DFT results

zirconium ruthenium nickel silicide Zr2RuNiSi2 [R-3m]
functional: PET-OMat-S (machine-learned potential)
lowest Γ-point phonon frequency excluding acoustic modes (imaginary reported as negative): 119.0 cm-1

ordered W0.125Mo0.875N [Cm]
functional: SevenNet-0 (machine-learned potential)
lowest Γ-point phonon frequency excluding acoustic modes (imaginary reported as negative): 67.76 cm-1

TiSnS3Se [P3m1], +1.6% biaxial strain in the (0001) plane
functional: PBE+D3(BJ)
lowest Γ-point phonon frequency excluding acoustic modes (imaginary reported as negative): 31.58 cm-1

strontium calcium zirconium oxide SrCaZr2O6 [Fm-3m]
functional: MACE-MPA-0 (machine-learned potential)
lowest Γ-point phonon frequency excluding acoustic modes (imaginary reported as negative): -210.3 cm-1

ZrSiS [P4/nmm], ε_biax = -2.4% in the (001) plane
functional: MACE-MPA-0+D3(BJ) (machine-learned potential)
lowest Γ-point phonon frequency excluding acoustic modes (imaginary reported as negative): 150.9 cm-1

dhcp Co [P63/mmc]
functional: DFT (r2SCAN)
lowest Γ-point phonon frequency excluding acoustic modes (imaginary reported as negative): 101.0 cm-1

aluminum niobium oxide AlNbO4 [P-4m2]
functional: SevenNet-l3i5 (machine-learned potential)
lowest Γ-point phonon frequency excluding acoustic modes (imaginary reported as negative): -62.09 cm-1

In2SbAlAs4 [P3m1]
functional: PET-OMat-S (machine-learned potential)
lowest Γ-point phonon frequency excluding acoustic modes (imaginary reported as negative): 31.59 cm-1

wurtzite InN [P63mc], +3% uniaxial strain along [0001]
functional: vdW-DF-cx
lowest Γ-point phonon frequency excluding acoustic modes (imaginary reported as negative): 79.81 cm-1

tetragonal LaOBiS2, +0.75% [110] uniaxial strain
functional: r2SCAN+rVV10
lowest Γ-point phonon frequency excluding acoustic modes (imaginary reported as negative): -91.79 cm-1

PbGe2SiO8 [Cmmm]
functional: DFT (PBEsol)
lowest Γ-point phonon frequency excluding acoustic modes (imaginary reported as negative): 97.08 cm-1

BAlN2 [P-6m2]
functional: DFT (PBE)
lowest Γ-point phonon frequency excluding acoustic modes (imaginary reported as negative): -277.4 cm-1

silver beryllium antimonide AgBeSb [P6_3mc]
functional: PET-MAD-S 1.6 (machine-learned potential)
lowest Γ-point phonon frequency excluding acoustic modes (imaginary reported as negative): 33.40 cm-1

intermetallic NiSn [Pnma]
functional: DFT-LDA
lowest Γ-point phonon frequency excluding acoustic modes (imaginary reported as negative): 79.46 cm-1

SiO2 [P6_422], ε_biax = -1.6% in the (0001) plane
functional: DFT (PBEsol)
lowest Γ-point phonon frequency excluding acoustic modes (imaginary reported as negative): -85.41 cm-1

zirconium tantalum silicide ZrTaSi2 [Pmmm]
functional: PET-MAD-S 1.6 (machine-learned potential)
lowest Γ-point phonon frequency excluding acoustic modes (imaginary reported as negative): -138.4 cm-1

tantalum titanium nitride TaTi2N3 [R32]
functional: PET-OMat-S (machine-learned potential)
lowest Γ-point phonon frequency excluding acoustic modes (imaginary reported as negative): 229.8 cm-1

GeS, isolated sheet, uniaxial ΔL/L0 = +1.2% along the in-plane direction orthogonal to a shortest lattice vector
functional: PET-OMAD-S (machine-learned potential)
lowest Γ-point phonon frequency excluding acoustic modes (imaginary reported as negative): 90.03 cm-1

lead silicide Pb3Si [R3m]
functional: DFT (PBE)
lowest Γ-point phonon frequency excluding acoustic modes (imaginary reported as negative): 21.46 cm-1

h-ScN [P63/mmc]
functional: DFT (PBEsol)
lowest Γ-point phonon frequency excluding acoustic modes (imaginary reported as negative): 240.1 cm-1

ordered InP0.25As0.75 [Cmm2], ε_biax = +3.6% in the (100) plane
functional: DFT (PBE)
lowest Γ-point phonon frequency excluding acoustic modes (imaginary reported as negative): 50.60 cm-1

ZnCd3Se2Te2 [P3m1]
functional: DFT (PBE)
lowest Γ-point phonon frequency excluding acoustic modes (imaginary reported as negative): 23.84 cm-1

CuPt-ordered GaAlAs2 [R3m], at 1 GPa
functional: DFT (PBEsol)
lowest Γ-point phonon frequency excluding acoustic modes (imaginary reported as negative): 61.48 cm-1

calcium aluminum silicide CaAl2Si2 [P-3m1], +3% (0001) biaxial strain, out-of-plane dimension fixed
functional: SevenNet-0 (machine-learned potential)
lowest Γ-point phonon frequency excluding acoustic modes (imaginary reported as negative): 88.87 cm-1